With r²SCAN, we obtain for Hf3O3N2 [Cm, No. 8] (remark: signs depend on the cell's orientation) a NLO coefficient d12 of 5.11 pm/V, a NLO coefficient d13 of -4.11 pm/V, a NLO coefficient d33 of -1.37 pm/V, a NLO coefficient d11 of 0.87 pm/V, a NLO coefficient d32 of 0.37 pm/V and a NLO coefficient d31 of 0.26 pm/V.
Calculations on MgHgCd2S4 [I-42m] with r²SCAN (remark: signs depend on the cell's orientation) yield a NLO coefficient d14 of 17.4 pm/V.
Calculations on strontium pyrotantalate [Cmc21, No. 36] with r²SCAN (remark: signs depend on the cell's orientation) yield a NLO coefficient d33 of 0.96 pm/V, a NLO coefficient d31 of 0.45 pm/V and a NLO coefficient d32 of 0.24 pm/V.
With r²SCAN, we obtain for Tl4GeS4 [Cc] (remark: signs depend on the cell's orientation) a NLO coefficient d11 of 24.1 pm/V, a NLO coefficient d33 of -9.57 pm/V, a NLO coefficient d32 of 6.75 pm/V, a NLO coefficient d13 of 4.19 pm/V, a NLO coefficient d31 of -3.16 pm/V and a NLO coefficient d12 of 1.38 pm/V.